Calculated properties

With PBEsol on rescaled r2SCAN geometries, we obtain for a freestanding 1.12-nm-thick (101)-oriented thin film of copper dialuminide (I4/mcm) (18 atomic layers thick, terminated on each side by Al 0.34 Å above the next Cu plane before relaxation, ordered top-side F adsorption at 4.3×10¹⁴ atoms/cm², [010] transport at 300 K) (remark: not checked against measurements) a ballistic-limit G/W (chemical potential shift Δμ = -0.2 eV) of 9.32 G₀/nm, a ballistic-limit G/W (chemical potential shift Δμ = -0.1 eV) of 8.08 G₀/nm, a ballistic-limit G/W (chemical potential shift Δμ = +0.1 eV) of 7.63 G₀/nm and a ballistic-limit G/W (chemical potential shift Δμ = +0.2 eV) of 7.72 G₀/nm.

With rev-vdW-DF2 with spin-orbit coupling, we obtain for single-layer H-MoTe2 atop polar single-layer CuGaP2Se6 (√3×√3 on 1×1 cells, rotated by 30°, the polar layer strained to fit, the polar layer's dipole towards H-MoTe2, which lies on its side with the Cu) (remark: not checked against measurements; the polarity is only the starting one, as the polar layer doesn't keep both) a minus the ionisation energy measured to the vacuum above, at Γ in the supercell's folded Brillouin zone of -4.975 eV, a layer-resolved VBM weight (layer 1, numbered bottom to top) of 1 %, a layer-resolved VBM weight (layer 2, numbered bottom to top) of 99 %, a conduction band minimum relative to the vacuum above (at K in the supercell's folded zone) of -4.407 eV, a layer-projected weight of the conduction band minimum (CBM) on layer 1 from the bottom of 95 % and a layer-projected weight of the conduction band minimum (CBM) on layer 2 from the bottom of 5 %.

Calculations on an O atom (bonded to 2 In and 1 Zn; 3.20 Å from the defect) at an O vacancy (charge +2; the missing O was bonded to 4 Zn; nearest metals Zn at 1.9 Å, Zn at 2.1 Å, Zn at 2.4 Å, Zn at 2.9 Å and Zn at 2.9 Å) in amorphous oxide of In and Zn in the atomic ratio 1:3 with LAK on r2SCAN geometries (remark: such values missed their lab check; a learned potential made the glass) yield a ¹⁷O quadrupolar coupling constant C_Q of 4.74 MHz.

Calculations on an ordered monolayer of the sulfonic acid C6H6O3S (R-SO3H → RSO3* + ½ H2, R = phenyl) on pristine (0001) facet of Ru with BEEF-vdW on rev-vdW-DF2 geometries (remark: this kind of calculation missed its lab check) yield a packing density with the lowest energy per molecule among 3.17, 3.97 and 4.54 of 3.97 molecules/nm².

With LAK on r2SCAN geometries, we obtain for an O atom (bonded to 1 In and 2 Ga at 1.85 to 2.10 Å) (the higher in coupling of 2 such) in amorphous oxide of In and Ga in the atomic ratio 1:2 (pristine, quenched model 7) (remark: such values missed their lab check; a learned potential made the glass) a ¹⁷O quadrupolar coupling constant C_Q of 4.82 MHz.

With r2SCAN, we obtain for O-deficient Sr-doped monoclinic ZrO2 (P21/c), 3.12% of cations replaced by Sr, 1.56% of O sites vacant to balance the dopant and 1.56% more vacant and uncompensated (fully relaxed, single Zr31SrO62 SQS) (remark: not checked against measurements) a shortest pseudocubic lattice parameter of 5.157 Å, a second-longest pseudocubic lattice parameter of 5.238 Å and a max(apc, bpc, cpc) of 5.328 Å.

With HSE06, we obtain for sodium replacing magnesium complexed with a magnesium vacancy in magnesium oxide (charge 0, spin 3/2, about Cs symmetry, nucleus: Na with 6 O at 2.21 to 2.25 Å, part of the defect, 2.25 Å from the atom with the most spin) (remark: the isotropic part lacks core polarization) an isotropic ²³Na HFCC of -2.18 MHz and a ²³Na axial hyperfine parameter b (with A∥ = a + 2b) of -0.52 MHz.

Calculations on carbon replacing oxygen complexed with tungsten replacing hafnium in HZO (Pc) (chemically ordered alloy, most stable configuration at every charge state) with HSE06 (remark: the supercell may bias an open shell's anisotropy; its two charges lie on unlike sites or axes; it may have changed its form; not checked against measurements) yield a (0/-1) charge transition level above the VBM at +2% biaxial strain in the (001) plane of 4.148 eV.

Calculations on boron replacing aluminum complexed with scandium replacing aluminum in aluminum nitride (charge +1, spin 1/2, about Cs symmetry, nucleus: Sc with 4 N at 2.03 to 2.12 Å, part of the defect, 3.01 Å from the atom with the most spin) with DD-PBE0 on HSE06 geometries (remark: transition-metal guests' couplings missed their lab check) yield a ⁴⁵Sc isotropic hfc constant of -0.61 MHz and a (A∥ − a_iso)/2 for the ⁴⁵Sc nucleus of 0.68 MHz.

With r2SCAN ΔSCF on r2SCAN+rVV10 geometries, we obtain for a C atom (in a molecule with no bond to the surface; bonded to H and 2 C; one of 2 alike) of intact adsorbed Ni(acac)2 on α-cristobalite SiO2(101) surface with 4.9 single silanol groups per nm² (adsorbed at an areal density of 0.61/nm²) (remark: its lab check passed, but had no case like this) a C 1s BE (vs. E_vac of the adsorbate-free surface, one-point calibration to experiment) of 289.92 eV.

Calculations on the hydrogen interstitial complexed with the hydrogen interstitial in α-tin monoxide (charge +2, C1 symmetry, local vibrational mode: the 4th highest of 6, a bend or wag of H across its bond to O) with r2SCAN (remark: the structure may be metastable in r2SCAN) yield a wave number within the harmonic approximation of 1012 1/cm, a harmonic frequency with both H atoms of the defect replaced by D of 733 1/cm and a harmonic vibrational frequency with ¹⁸O substituted for ¹⁶O at an O site 0.98 Å from the defect H atom of 1010 1/cm.

Calculations on the reaction Si-H + HBr → Si-Br + H2 of one molecule with one Si-H bond in hydrogenated amorphous SiCN with 21 atomic percent hydrogen (simulated as Si46N32C26H28) (at one 1.49 Å bond picked for a low product, with the attacked Si bonded to 1 H, 2 N and 1 C, and the leaving H to 1 Si, at the transition state) with r2SCAN+rVV10 (remark: the glass is a bond-switching model) yield an imaginary vibrational frequency with the remaining glass atoms frozen of 267 1/cm, an internuclear distance r between the attacked silicon and the leaving hydrogen of 1.68 Å, a r(Si_attacked–Br_molecule) of 3.19 Å, a distance between the Br of the molecule and the transferred H of 1.74 Å and a H–H distance between the leaving and transferred atoms of 0.91 Å.

With rev-vdW-DF2, we obtain for (CH3)3CNH2 on Me-amd-precovered Ir(111) (2.5 Me-amd/nm²) (1.61 nm² cell, Me-amd: N,N'-dimethylacetamidinate) a shortest adsorbate-to-substrate N–Ir bond distance of 2.18 Å, a longest C-C bond length in the adsorbate of 1.54 Å and a r(C–N) within the adsorbate of 1.50 Å.

With r2SCAN-D4/SMD//B3LYP-D4, we obtain for the reaction of the NH2O⁻ anion with SiH3–GeH3 (model compound for SiGe) that cleaves the Si–Ge linkage in water (associative pathway, 3 additional explicit waters, etchant concentration 1 mol/L) (remark: this method missed its lab check) a ΔGRC relative to isolated reactants (T = 25 °C) of 28.2 kJ mol⁻¹, a ΔG of TS1 for Si-O bond formation at 25 °C with respect to the separate reactants of 32.2 kJ mol⁻¹, a ΔG of the first intermediate (adduct) vs. separated reactants at 25 °C of 3.8 kJ mol⁻¹, a ΔG(IM2) relative to isolated reactants (bond cleaved, new group on central atom, T = 25 °C) of 16.4 kJ mol⁻¹, a ΔG‡ for H transfer via TS3 measured from the separated reactants at 25 °C of 42.1 kJ mol⁻¹ and a G_rel of the product complex (25 °C, reference: infinitely separated reactants) of -53.6 kJ mol⁻¹.

With HSE06+D3(BJ)//r2SCAN+rVV10, we obtain for Sn_6 supported on β-Si3N4 (10-10) with 4.5 NH2 per nm² and 4.5 NH per nm² (lowest-energy structure found, unreacted with the surface) (remark: the same calculation in r2SCAN+rVV10 missed its lab check; may include a change of the surface itself) an average adatom–adatom binding energy per atom of the cluster, isolated-adatom reference (positive = attractive) of 1.38 eV.

Calculations on one Sc atom on a free-standing 1H-MoTe2 sheet with an O impurity on one Te site of the upper surface with rev-vdW-DF2 on r2SCAN+rVV10 geometries (remark: the same calculation in r2SCAN+rVV10 missed its lab check; the highest hop lies on one face, not in the crossing) yield an ETS (through-sheet penetration, free atom = 0) of -1.39 eV and an energy at the top of the pass-through path measured from the adatom state on the pristine monolayer of 0.33 eV.

With HSE06, we obtain for an O vacancy with one H 3.3 Å away (charge 0; as H on metal; the missing O was bonded to 1 In, 1 Ga and 1 Zn; the metals nearest to the vacant site are In at 1.7 Å, Zn at 2.1 Å, In at 2.2 Å, Ga at 3.4 Å and In at 3.5 Å) in amorphous indium gallium zinc oxide with an atomic ratio of In:Ga:Zn = 2:1:2 (remark: not checked against measurements; a learned potential made the glass; a separate and much higher structure than the next lower charge's) a relative energy E_rel (zero at the mean of the two neighboring charge states, positive for a never-stable form) of 2.04 eV.

Calculations on platinum replacing aluminum in alpha-alumina (R-3c) (charge -1, spin 1, about C3 symmetry, nucleus: Al with 6 O at 1.89 to 1.95 Å, 2.71 Å from the atom with the most spin) with DD-PBE0 on HSE06 geometries yield an aluminum-27 nuclear quadrupole coupling eQV_zz/h of 2.30 MHz and a spin density integrated over the atom's Voronoi cell of -0.004 electrons.

Calculations on a C atom (in C12H33HfN4; bonded to 3 H and N; one of 4 alike) of reacted Hf(NEtMe)4 (turned into C12H33HfN4 (with H from the slab, on O and Zr)) on hydroxylated m-ZrO2(-111) at a bridging OH coverage of 4.5 nm⁻² (adsorbed at an areal density of 0.75/nm²) with r2SCAN ΔSCF on r2SCAN+rVV10 geometries (remark: not checked against measurements; other products may be lower) yield a core-level C 1s binding-energy shift relative to C bonded to 3 H and N in gaseous Hf(NEtMe)4, a mean over 4 such atoms of -0.55 eV, an initial-state contribution to the C 1s core-level binding-energy shift relative to C bonded to 3 H and N in gaseous Hf(NEtMe)4, averaged over 4 such atoms of 0.29 eV and a screening contribution to the C 1s CLS relative to gas-phase TEMAHf (C bonded to 3 H and N, averaged over 4 such atoms) of -0.84 eV.

Calculations on the etch step (*Si)2(*SiH)Si(NH2) + HF(g) + H2O(g) → (*Si)2SiF(NH2) + *SiH2 + H2O(g) (HF breaking the Si-Si dimer bond, with H2O as the proton's relay) on (NH2 + H)/Si(100)-(2×1) (one pair on each dimer, every NH2 on the same side of the row) (computational cell spanning 1.18 nm² in the surface plane) with transition-state theory on rev-vdW-DF2//r2SCAN+rVV10 (remark: r2SCAN+rVV10 missed its lab check on barriers) yield a base-10 logarithm of the first-order rate constant in s⁻¹ for reaction of the adsorbed reactant at 25 °C of -19.0, a base-10 logarithm of the first-order rate constant in s⁻¹ for reaction of the adsorbed reactant at 250 °C of -5.3 and a base-10 logarithm of the first-order rate constant in s⁻¹ for reaction of the adsorbed reactant at 600 °C of 2.1.

With r2SCAN+rVV10 on rev-vdW-DF2 geometries, we obtain for an ordered monolayer of the amine C6H7N (R-NH2 → RNH2*, R = phenyl) on bare θ-TaN(0001), Ta termination (remark: this kind of calculation missed its lab check; at one density or more, a ring has leant over, and binds through its carbons) a packing density with the lowest energy per molecule among 3.36, 3.84 and 4.48 of 3.36 molecules/nm².

With r2SCAN on r2SCAN+rVV10 geometries, we obtain for an O atom (bonded to Ru, and to Ti of the surface; one of 2 alike) of intact adsorbed RuO4 on chlorinated rutile TiO2(110), with 2.6 terminal Cl and 2.6 bridging Cl per nm² (coverage 0.87 per nm²) an O Bader charge (ground state) of -0.67 e and a spread of initial-state O 1s binding-energy shifts over like sites (maximum minus minimum) of 0.07 eV.

Calculations on cubic SrTiO3 (Pm-3m) with Zr on 3.7% of the Ti sites (6.2×10²⁰ cm⁻³) (periodic array of neutral dopants, at the undoped r2SCAN lattice, no spin-orbit coupling) with r2SCAN (remark: not checked against measurements; forms that distort the whole host were lower) yield a dopant-induced shift of the lowest CBM sublevel of 0.019 eV, a spectral weight of the lowest CBM-derived level of 90 %, a doping-induced shift of the second-lowest level of the split conduction band edge of 0.228 eV and a spectral weight carried by the second-lowest level arising from the conduction-band-edge splitting of 9 %.

With B3LYP-D4/C-PCM, we obtain for the TiO2 model cluster Ti(OH)3-OTi(OH)3 at the first transition state of its titanium–oxygen bond cleavage by H3PO4 in aqueous medium (4 further explicit waters, etchant at 1 mol/L, a path on which the metal first binds the new group; at this point: Ti-O forms) a d(Ti–O) for the bond to the leaving group of 1.920 Å, an imaginary frequency magnitude of 205 1/cm, a Ti···O distance for the bond being formed of 2.487 Å and an angle between the forming bond and the leaving-group bond of 79 deg.